First-principles data

Compound, Space group, System, Theory, Remark, Result
NbCd2Ag, P4/mmm, -, r2SCAN meta-GGA, -, resistivity from phonons at 300 K (in the basal plane) 14.46 μΩ cm; resistivity from phonons at 300 K (along c) 34.03 μΩ cm; electron-phonon coupling constant λ 0.503; electrons' mean free path at 300 K 7.431 nm
InZrTi, P63/mmc, -, WC, doubtful: it includes the strain energy of another functional's geometry, energy of formation -0.2 eV per atom
BeNa2GeSe3S, P1, +0.75% biaxial strain parallel to (001), GGA-PBEsol, -, volume 23 Å³ per atom
Al4N2PAs, Cm, -, HSE06 hybrid DFT, -, density of states within about 0.4 eV of the Fermi level 0.048 states/eV per atom